Calculated properties

crystal, system, theory, remark, result
solid Ni(thd)2(tmeda), "molecular crystal, space group P21/c, 4 formula units per primitive cell", r2SCAN+rVV10//rev-vdW-DF2, the same calculation in rev-vdW-DF2 missed its lab check on differences between like compounds, "static sublimation energy without vibrational contributions 145.6 kJ/mol; subl. enthalpy (298 K, ΔE_static − 2RT approximation) 140.7 kJ/mol"
two-layer slab of CdI2-type PbCl2 stacked parallel as AbC BcA, "sites lettered from the bottom, anions in capitals", HSE06-D3(BJ) on r2SCAN+rVV10 geometries, "not checked against measurements; sensitive to the layer spacing, which this method didn't relax", total energy referenced to the AbC AbC stacking order -20.87 meV per unit cell